1. bare Rh(111) slab, surface Rh atom (bonded to H and 9 Rh, and to C of the adsorbate; 0.2 Å above the adsorbate-free surface's top heavy atom) beside the adsorbed product of the step OMe* → H2C=O* + H* (earlier: OMe is adsorbed alone), θ = 1.01 nm⁻²: RPBE ΔSCF on r²SCAN+rVV10 geometries (remark: the product may have lower forms) core-level Rh 3d5/2 binding energy (from the Fermi level, calibrated to one measured line) 307.06 eV, core-level Rh 3d5/2 binding-energy shift (relative to the substrate's own line) -0.16 eV